Calculated properties

| Formula | Symmetry | System | Method | Remark | Result |
|---|---|---|---|---|---|
| orthorhombic Pb3S2Se(001) surface | Immm | 6.3 Å slab | PBEsol | - | E_vac − E_F 4.3 eV |
| α-anhydrous cadmium sulfate(100) surface | - | 9.8 Å slab | r2SCAN+D3(BJ) | - | CBM depth below vacuum 4.3 eV |
| orthorhombic N3Nb2V(100) surface | Pmn2_1 | 7.3 Å slab | RPBE | doubtful: it includes the strain energy of another functional's geometry | surface energy σ 2.6 J m⁻² |
| trigonal Al2NP(11-20) surface | P3m1 | 8.7 Å slab | HSE06 | - | calculated E_g 2.0 eV |